Simulation summary

DFT (r2SCAN) predicts that orthorhombic Nb4B (Pmmn) has an enthalpy of formation of -0.3 eV/atom.
DFT (r2SCAN) predicts that Ga5TiO4 (P-1) (remark: the magnetic order is undecided) has a largest site-resolved magnetic moment of 0.64 μ_B, a volume magnetization μ0M of 0.00 T, an unsigned degree of spin polarisation at EF of 0.00 % and a magnetic energy difference ΔE = E_other − EFM (lowest-energy other order) of -3 meV per magnetic atom.
hybrid DFT (HSE06) gives monoclinic CaV3O8 (C2/m) (remark: the magnetic order is undecided) a largest site-resolved magnetic moment of 0.77 μ_B, a volume magnetization μ0M of 0.07 T and a magnetic energy difference ΔE = E_other − EFM (lowest-energy other order) of 0.0 meV per magnetic atom.
DFT (r2SCAN) predicts that monoclinic Y3CuTe5 (Cm) has a volume of 32 Å³ per atom.
DFT (r2SCAN) gives orthorhombic MnFeHfN3 (Imm2) (remark: the magnetic order is undecided) a largest site-resolved magnetic moment of 3.30 μ_B, a volume magnetization μ0M of 1.37 T, an unsigned degree of spin polarisation at EF of 44 % and a magnetic energy difference ΔE = E_other − EFM (lowest-energy other order) of 3 meV per magnetic atom.
r²SCAN+U gives HoCdMnScO6 (Pc) a density of 7.04 g/cm^3 and an E_compound − E_competing phases of 31 meV per atom.
DFT (r2SCAN) gives cubic Cu6ZnSn (Fm-3m) a volume of 13 Å³ per atom.
DFT (r2SCAN) predicts that Bi4OTe3IF3 (P3m1) has a calculated minimum direct band gap of 1.96 eV and a calculated band gap including spin-orbit coupling of 0.80 eV.
AFQMC on cohesion (against r²SCAN+rVV10) predicts that β-SeO2 has a change in cohesive energy on going from DFT to auxiliary-field QMC of -0.14 eV/atom.
r²SCAN+rVV10 gives BiRuTaO7 (P1) a density of 7.90 g/cm^3, an E_compound − E_competing phases of 58 meV per atom, an atomization energy per atom of 5.56 eV/atom and a DOS(EF) of 0.10 per eV per atom.
optB86b-vdW predicts that orthorhombic BiAlO3 (Pbam) has an enthalpy of formation of -2.3 eV/atom.
r²SCAN+U gives orthorhombic Fe2MoO6 (Cmc2_1) a density of 3.78 g/cm^3 and an E_compound − E_competing phases of 108 meV per atom.
r²SCAN+U gives Fe2O(AsO4) (C2/c) an incompressibility of 125 GPa.
r²SCAN+rVV10 gives rhombohedral CaZrN2 (R-3m) a net spin moment of 0.0 μ_B/atom.
r²SCAN+rVV10 predicts that the cubic MnS2 (110) surface (Fd-3m) has an E_surf of 1.0 J/m^2.
DFT (r2SCAN) predicts that the aragonite CaCO3 (102) surface has an ionization potential (IP) of 5.9 eV.
DFT (r2SCAN) predicts that the orthorhombic TaPtCu (010) surface (Ama2) has an E_surf of 1.9 J/m^2.
DFT (r2SCAN) gives hexagonal CsLi4MgH7 (P6_3mc) a density of 2.04 g/cm^3 and an atomization energy per atom of 2.30 eV/atom.
DFT (r2SCAN) predicts that orthorhombic MoFeSi (Pnma) has a shear modulus of elasticity of 101 GPa and a Young's modulus E of 260 GPa.
DFT (r2SCAN) gives trigonal FeCoGa (P-3m1) a largest site-resolved magnetic moment of 2.96 μ_B, a volume magnetization μ0M of 1.27 T, an unsigned degree of spin polarisation at EF of 21 % and a magnetic energy difference ΔE = E_other − EFM (lowest-energy other order) of 51 meV per magnetic atom.
r²SCAN+rVV10 predicts that rhombohedral Li(CF4)3(PF6) (R3) has a calculated minimum direct band gap of 8.64 eV.
DFT (r2SCAN) predicts that cubic FeIr2Be (Fm-3m) has an enthalpy of formation of -0.4 eV/atom.
r²SCAN+rVV10 gives trigonal NaLiMgTe2 (P3m1) a shear modulus of elasticity of 15 GPa and a Young's modulus E of 38 GPa.
G0W0 from HSE06 with spin-orbit coupling gives rhombohedral CaSn8 (R-3m) (start: HSE06) an energy margin of the topological classification (G0W0) of 0.08 eV and a signed inversion gap at the G0W0 level (negative when bands are inverted) of 0.08 eV.